Calculated properties

Si3H8(ad) → SiH3SiHSiH3(ad) + H(ad) on NiSi(111) (Ni/Si-terminated) with dmap precoverage 1.9 nm⁻², 1.54 nm² cell, dmap: 1-dimethylamino-2-propoxide | rev-vdW-DF2 (remark: not checked against measurements; an adsorbed state may be short-lived; it may split as it lands; the layer rearranges into a lower form than its reference; the layer has a lower arrangement that the search missed) | ΔE_rxn (species adsorbed separately) -0.97 eV
the reaction AlH(CH2CHCH2)* → AlH* + CH2CHCH2* on Al-terminated Ni2Al3(10-11) | r2SCAN+rVV10//rev-vdW-DF2 (remark: this method puts whole depositions too far uphill) | ΔE_rxn (species adsorbed separately) -0.25 eV
CH3(ads) → CH2(ads) + H(ads) on Rh(211) (CH3 precoverage 7.5 nm⁻²), 1.07 nm² cell | optB88-vdW//rev-vdW-DF2 (remark: not checked against measurements; an adsorbed state may be short-lived) | ΔE_rxn (species adsorbed separately) -0.18 eV
H/Ge(001)-(2×1), reaction SiH3(g) + H* → SiH4(g) (abstraction by a radical) at a surface Ge atom, 2.56 nm² cell | RPBE//r2SCAN+rVV10 (remark: not checked against measurements) | reaction energy after desorption of the gaseous product, relative to the separated reactants -0.93 eV | reaction energy from separated reactants to adsorbed products, before desorption -0.75 eV | energy required to desorb the gaseous product -0.17 eV
Ir(CH2CHCH2)* + O* → Ir(CH2CHCH)* + OH* step on the (100) surface of Ir | r2SCAN+rVV10//rev-vdW-DF2 (remark: this method puts whole depositions too far uphill) | ΔE_rxn (species adsorbed separately) -0.40 eV
AlH(CH3)2* → AlH(CH3)* + CH3* on Al3Ta(110) with Al termination and a N(CH3)2 precoverage of 3.6 per nm², 1.4 nm² cell | r2SCAN+rVV10//rev-vdW-DF2 (remark: this method puts whole depositions too far uphill; an adsorbed state may be short-lived) | ΔE_rxn (species adsorbed separately) -0.49 eV
dissociation of HCN* into CH* and N* on the Si-terminated NbSi2(10-12) surface precovered with 3.9 Si atoms/nm², 1.53 nm² cell | RPBE//rev-vdW-DF2 (remark: not checked against measurements; the surface itself rearranges; an adsorbed state may be short-lived; the search may have missed a lower arrangement of the layer) | ΔE_rxn (species adsorbed separately) -1.07 eV
CH3C(CH2)CH3* dissociation to CH3C(CH)CH3* + H* on the (110) face of Al-terminated D0₂₃ (ZrAl3-type) ZrAl3 | r2SCAN+rVV10//rev-vdW-DF2 (remark: not checked against measurements) | ΔE_rxn (species adsorbed separately) -0.05 eV
dissociation of adsorbed H2O into adsorbed OH and H on Cl-precovered Ru(0001) (6.9 Cl atoms per nm²), 1.02 nm² cell | optB88-vdW//rev-vdW-DF2 (remark: not checked against measurements) | ΔE_rxn (species adsorbed separately) 0.67 eV
reaction HfCpCl3* → HfCpCl2* + Cl* on Hf/N-terminated HfN(100) | r2SCAN+rVV10//rev-vdW-DF2 (remark: this method puts whole depositions too far uphill) | ΔE_rxn (species adsorbed separately) -0.07 eV
OH-terminated amorphous HfO2 (6.7 OH/nm²), reaction O-H* + O-HfCl3* → (O)2HfCl2* + HCl (later ligand exchange; following O-H* + HfCl4 → O-HfCl3* + HCl; the grafted Hf is bonded to one O and one OH of the surface), 1.19 nm² cell | ωB97M-V//r2SCAN+rVV10 (remark: not checked against measurements; one patch of a glass that a learned potential made) | E_rxn to the isolated products, best site sampled 0.93 eV
a-Nb2O5, reaction Nb-O + NH3 → Nb-NH2 + H-O of one molecule with one Nb-O bond, lowest found in a search over such bonds | r2SCAN+rVV10 (remark: this method missed its lab check on reaction energies; a learned potential made the glass; the search is unsure in glasses with a metal) | overall reaction energy from the free gas molecule and guest-free glass to the product (negative if downhill) -1.24 eV
*CO2 → *CO + *O on the Al/Ru-terminated RuAl(110) facet | r2SCAN+rVV10//rev-vdW-DF2 (remark: not checked against measurements; the slab's lower magnetic state isn't used) | ΔE_rxn (species adsorbed separately) -1.73 eV
the reaction Al(C2H5)Cl2* → Al(C2H5)Cl* + Cl* on Al/Cu-terminated η2-CuAl(001) (axes b < c < a) | rev-vdW-DF2 (remark: this method puts whole depositions too far uphill) | ΔE_rxn (species adsorbed separately) 0.23 eV
PtF* + * → Pt* + F* on Pt(111), with * a surface site | r2SCAN+rVV10//rev-vdW-DF2 (remark: this method puts whole depositions too far uphill) | ΔE_rxn (species adsorbed separately) 0.82 eV
pristine InAs(110) surface, etch step (*As)(*AsH)(*F)InF2 → the surface without it + InF3(g) (InF3 leaving; once the site has reacted with 3 HF), 1.57 nm² cell | r2SCAN+rVV10 (remark: not checked against measurements; it's only for a move to another site) | reaction energy excluding product desorption 0.27 eV